crystal & symmetry & case & expt. & theory & result \\
\hline
LiCrS2 & C2/m & - & LiCrS2 (ordered NiAs type, P-3m1): density 3.26 g/cm³ (X-ray density, X-ray diffraction) & DFT (PBEsol) & lattice constant a 5.818 Å; lattice constant b 3.442 Å; lattice constant c 5.958 Å; density 3.425 g/cm³; mean distance to the nearest neighbour 2.418 Å; β of the conventional cell 90.46 ° \\
CaLa2Co2 & C2/c & - & - & DFT (PBE) & lattice constant a 11.85 Å; lattice constant b 6.129 Å; lattice constant c 7.598 Å; β of the conventional cell 105.0 ° \\
MgGeN2 & P3m1 & - & MgGeN2 (Pna21): density 4.41 g/cm³ (X-ray density, X-ray powder diffraction) & DFT (PBE) & lattice constant a 3.245 Å; lattice constant c 5.418 Å; density 4.201 g/cm³; mean distance to the nearest neighbour 1.898 Å \\
BeZnSTe & Cm & - & - & r2SCAN meta-GGA & lattice constant a 12.69 Å; lattice constant b 3.902 Å; lattice constant c 6.828 Å; density 4.667 g/cm³; mean distance to the nearest neighbour 2.268 Å; β of the conventional cell 99.95 ° \\
MnFe2Ni9 & P-3m1 & -1.5% equibiaxial strain in (0001) & - & DFT (PBEsol) & lattice constant a 4.868 Å; lattice constant c 6.109 Å; density 9.205 g/cm³; mean distance to the nearest neighbour 2.429 Å; shortest distance from Ni to its first shell of neighbours 2.423 Å; longest distance from Ni to its first shell of neighbours 2.487 Å \\
TaMoS2Se2 & P3m1 & - & - & PBE+D3(BJ) & lattice constant a 3.290 Å; lattice constant c 12.31 Å; density 7.182 g/cm³; mean distance to the nearest neighbour 2.477 Å \\
VSnSe4 & P-3m1 & -1.2% equibiaxial strain in (0001) & - & PBE+D3(BJ) & lattice constant a 3.605 Å; lattice constant c 11.78 Å; density 6.083 g/cm³; mean distance to the nearest neighbour 2.603 Å; shortest distance from Se to its first shell of neighbours 2.537 Å; longest distance from Se to its first shell of neighbours 2.668 Å \\
Sr3Mo2O9 & R-3c & under an applied pressure of 1.5 GPa & - & DFT-LDA & lattice constant a 9.527 Å; lattice constant c 13.12 Å; density 5.784 g/cm³; mean distance to the nearest neighbour 2.026 Å; shortest distance from Mo to its first shell of neighbours 1.789 Å; longest distance from Mo to its first shell of neighbours 1.789 Å \\